Computed values

HSE06@PBE predicts that CsRb3H4 (Pm-3m) has a computed max. energy gap near EF of 3.373 eV and a computed E_gap (HOMO-LUMO) of 3.373 eV.
LDA (VWN) predicts that a free-standing 2D crystal of ZnMnBr4 (P2/m) (2 layers) has a highest spin magnetic moment among all atomic sites of 4.407 μ_B.
DFT-PBEsol gives Mg2CdZn3O6 (P31m) a cell volume per atom of 12.4 Å3/atom.
r2SCAN+D3(BJ)-ATM predicts that the (0 1 0) Si4CGe3 surface (Cm) (7.3 Å film) has an ionization energy of 4.91 eV.
PET-OMat-S (machine-learned potential) gives the (1 1 0) NiVSi surface (F-43m) (7.7 Å film) a γ_surf of 2.04 J m⁻².
DFT-PBEsol predicts that the (001) surface of Zn2Te3O8 (C2/c) (11.5 Å film) has a γ_surf of 0.41 J m⁻².
DFT (LDA) predicts that the (11-20) hcp Y surface (P63/mmc) (9.0 Å film) (remark: doubtful: it includes the strain energy of another functional's geometry) has a γ_surf of 1.17 J m⁻².
PBE+D3(BJ) predicts that Br substituting for S (next to 2 Mo and 1 W) in MoW2NbS8 (Pmm2) (1 in 32) has an energy of substitution of 0.71 eV.